DFT results

With LDA, we obtain for tungsten niobium carbide (WNbC₂) (#38) a density of states within about 0.2 eV of the Fermi level of 0.616 states/eV per atom.
Calculations on V5RuSi2 (P-4m2) with LDA yield a density of states within about 0.2 eV of the Fermi level of 0.516 states/eV per atom.
Calculations on platinum digermanide (#58) with BEEF-vdW yield a density of states within about 0.2 eV of the Fermi level of 0.408 states/eV per atom.
Calculations on hafnium niobium tungsten carbide (HfNbWC₂) (#160) with HSEsol yield a density of states within about 0.2 eV of the Fermi level of 0.217 states/eV per atom.
Calculations on NiAs-type aluminium arsenide (-1.2% biaxial strain in the (0001) plane) with r²SCAN yield a density of states within about 0.2 eV of the Fermi level of 0.182 states/eV per atom, a mean Fermi velocity of 6.419 10⁵ m/s, an energy relative to the unstrained cell of 2.585 meV/atom and a mean in-plane stress, positive in tension of -1.871 GPa.
With HSE06, we obtain for V₂In intermetallic (#139) (-2% biaxial strain in the (001) plane) a density of states within about 0.2 eV of the Fermi level of 0.413 states/eV per atom, a mean Fermi velocity of 5.712 10⁵ m/s, an energy relative to the unstrained cell of 12.67 meV/atom and a mean in-plane stress, positive in tension of -6.623 GPa.
Calculations on BaPdSnSi2 (I4mm) (+3% shear strain between [001] and [110]) with OFR2 yield a density of states within about 0.2 eV of the Fermi level of 0.358 states/eV per atom, an energy relative to the unstrained cell of 2.998 meV/atom and a shear stress of 1.388 GPa.
Calculations on W₂Ru₃Al₃ intermetallic (#187) with LDA (remark: doubtful) yield a density of states within about 0.2 eV of the Fermi level of 0.642 states/eV per atom.
With r²SCAN, we obtain for zirconium tungsten silicide (Zr₂WSi₂) (#127) a density of states within about 0.2 eV of the Fermi level of 0.308 states/eV per atom.
With PBEsol, we obtain for iridium tin telluride (IrSnTe₄) (#12) (+4.5% uniaxial strain along [001], other dimensions held) a density of states within about 0.2 eV of the Fermi level of 0.450 states/eV per atom, an energy relative to the unstrained cell of 19.04 meV/atom and a uniaxial stress, positive in tension of 4.700 GPa.
Calculations on Y₄FeRuNi₂ intermetallic (#139) (-2.25% biaxial strain in the (110) plane, other dimensions held) with r2SCAN+rVV10 yield a density of states within about 0.2 eV of the Fermi level of 0.378 states/eV per atom, an energy relative to the unstrained cell of 15.18 meV/atom and a mean in-plane stress, positive in tension of -6.029 GPa.
Calculations on η-AuSn₄ (#68) (+3% uniaxial strain along [100]) with PBEsol+SOC yield a density of states within about 0.2 eV of the Fermi level of 0.473 states/eV per atom.
With LDA, we obtain for NbW (P4/nmm) a density of states within about 0.2 eV of the Fermi level of 0.547 states/eV per atom and a mean Fermi velocity of 7.830 10⁵ m/s.
Calculations on YRu2RhB2 (Cmmm) with LDA yield a density of states within about 0.2 eV of the Fermi level of 0.552 states/eV per atom.
With r²SCAN, we obtain for NbSiP (#129) (+1.5% shear strain between [001] and [110]) a density of states within about 0.2 eV of the Fermi level of 0.206 states/eV per atom, an energy relative to the unstrained cell of 0.067 meV/atom and a shear stress of 0.370 GPa.
Calculations on NbRu₂CN₂ (#38) with LDA yield a density of states within about 0.2 eV of the Fermi level of 0.610 states/eV per atom.
Calculations on AlB2-type scandium diboride (-1.6% biaxial strain in the (0001) plane) with r²SCAN yield a density of states within about 0.2 eV of the Fermi level of 0.285 states/eV per atom, a mean Fermi velocity of 6.357 10⁵ m/s, an energy relative to the unstrained cell of 9.849 meV/atom and a mean in-plane stress, positive in tension of -9.148 GPa.
Calculations on tungsten diarsenide (#12) with MS2 yield a density of states within about 0.2 eV of the Fermi level of 0.374 states/eV per atom.
With HSE06, we obtain for ordered Sn₀.₅Ge₀.₅ (#129) a density of states within about 0.2 eV of the Fermi level of 0.457 states/eV per atom and a mean Fermi velocity of 11.80 10⁵ m/s.
With PBEsol, we obtain for TiCoCuIn intermetallic (#216) a density of states within about 0.2 eV of the Fermi level of 0.962 states/eV per atom, a mean Fermi velocity of 2.360 10⁵ m/s, a shear modulus (Hill average) of 43.02 GPa, a Young's modulus (Hill average) of 118.4 GPa, an elastic constant C11 of 197.3 GPa and an elastic constant C12 of 140.2 GPa.
With HSE06, we obtain for PdAl₃ intermetallic (#11) (remark: doubtful: the k-mesh, or the interpolation on it, may be too coarse) a density of states within about 0.2 eV of the Fermi level of 0.229 states/eV per atom.
Calculations on SnIrF6 (R-3) with vdW-DF-cx yield a density of states within about 0.2 eV of the Fermi level of 0.719 states/eV per atom.
Calculations on WCo2 (Immm) with OFR2 yield a density of states within about 0.2 eV of the Fermi level of 1.137 states/eV per atom, a mean Fermi velocity of 2.675 10⁵ m/s, a spin polarisation near the Fermi level of -40.54 % and a largest spin moment on one atom of 0.715 μB.
Calculations on Mg₃PdZn₂ intermetallic (#123) with HSE12+SOC yield a density of states within about 0.2 eV of the Fermi level of 0.252 states/eV per atom.